a slab model of the monoclinic ZrO2 (-111) surface (P21/c, free-standing, 6 cation layers) (bare, 1 Al_Zr and 1 F_O per surface cell of 44 Å², dopants in the cation layer just below the surface) was studied in r²SCAN+rVV10 (remark: not checked against measurements), where its mean doping-induced bond-vector change in cation layer 1 from the dopant-side face equals 0.14 Å, its mean doping-induced bond-vector change in cation layer 2 from the dopant-side face equals 0.23 Å, its mean doping-induced bond-vector change in cation layer 3 from the dopant-side face equals 0.06 Å, its mean doping-induced bond-vector change in cation layer 4 from the dopant-side face equals 0.03 Å, its mean doping-induced bond-vector change in cation layer 5 from the dopant-side face equals 0.01 Å and its mean doping-induced bond-vector change in cation layer 6 from the dopant-side face equals 0.01 Å. Within r²SCAN+rVV10, a T-phase (P42/nmc) Hf0.5Zr0.5O2 (101) film with 6 layers of metal ions and vacuum on both sides (Miller indices for a 3.6 × 3.6 × 5.2 Å cell, alternating Hf and Zr planes, unpassivated, 1 Ca_Hf + 1 V_O per 45 Å² cell, dopants in the subsurface cation layer) (remark: not checked against measurements; the doped film is only metastable) is found to have a mean doping-induced bond-vector change in cation layer 1 from the dopant-side face of 0.52 Å, a mean doping-induced bond-vector change in cation layer 2 from the dopant-side face of 0.35 Å, a mean doping-induced bond-vector change in cation layer 3 from the dopant-side face of 0.13 Å, a mean doping-induced bond-vector change in cation layer 4 from the dopant-side face of 0.05 Å, a mean doping-induced bond-vector change in cation layer 5 from the dopant-side face of 0.02 Å and a mean doping-induced bond-vector change in cation layer 6 from the dopant-side face of 0.01 Å. free-standing TiO2 in the rutile structure (P42/mnm, (110) slab, thickness = 6 cation layers) (bare 2×1 supercell of 38 Å² with 1 Zr substituting for Ti, dopants at mid-film) was studied in r²SCAN+rVV10 (remark: not checked against measurements), where its mean change on doping in the bond vectors of cation layer 1, counted from the surface, mean of both faces equals 0.01 Å, its mean change on doping in the bond vectors of cation layer 2, counted from the surface, mean of both faces equals 0.01 Å and its mean change on doping in the bond vectors of cation layer 3, counted from the surface, mean of both faces equals 0.05 Å. Within r²SCAN+rVV10, free-standing TiO2 in the rutile structure (P42/mnm, (110) slab, thickness = 6 cation layers) ((2×1) surface supercell, unpassivated, 1 Ca_Ti + 1 V_O per 38 Å², dopants in the central layers) (remark: not checked against measurements) is found to have a mean change on doping in the bond vectors of cation layer 1, counted from the surface, mean of both faces of 0.01 Å, a mean change on doping in the bond vectors of cation layer 2, counted from the surface, mean of both faces of 0.04 Å and a mean change on doping in the bond vectors of cation layer 3, counted from the surface, mean of both faces of 0.38 Å. a T-phase (P42/nmc) Hf0.5Zr0.5O2 (101) film with 6 layers of metal ions and vacuum on both sides ((hkl) relative to a 3.6 Å × 3.6 Å × 5.2 Å cell, planes alternately Hf and Zr, adsorbate-free, 1 Mg on Hf sites with 1 V_O per 45 Å² cell, dopants in the first cation layer) was studied in r²SCAN+rVV10 (remark: not checked against measurements; the doped film is only metastable), where its mean doping-induced bond-vector change in cation layer 1 from the dopant-side face equals 0.52 Å, its mean doping-induced bond-vector change in cation layer 2 from the dopant-side face equals 0.22 Å, its mean doping-induced bond-vector change in cation layer 3 from the dopant-side face equals 0.05 Å, its mean doping-induced bond-vector change in cation layer 4 from the dopant-side face equals 0.01 Å, its mean doping-induced bond-vector change in cation layer 5 from the dopant-side face equals 0.01 Å and its mean doping-induced bond-vector change in cation layer 6 from the dopant-side face equals 0.02 Å. a free-standing (110) film of 6 cation layers cut from rutile (P42/mnm) TiO2 (2×1 cell, bare, doped with 1 Ba for Ti and 1 O vacancy per 38 Å² cell, dopants in the second cation layer) was studied in r²SCAN+rVV10 (remark: not checked against measurements), where its mean doping-induced bond-vector change in cation layer 1 from the dopant-side face equals 0.13 Å, its mean doping-induced bond-vector change in cation layer 2 from the dopant-side face equals 1.15 Å, its mean doping-induced bond-vector change in cation layer 3 from the dopant-side face equals 0.21 Å, its mean doping-induced bond-vector change in cation layer 4 from the dopant-side face equals 0.10 Å, its mean doping-induced bond-vector change in cation layer 5 from the dopant-side face equals 0.03 Å and its mean doping-induced bond-vector change in cation layer 6 from the dopant-side face equals 0.01 Å.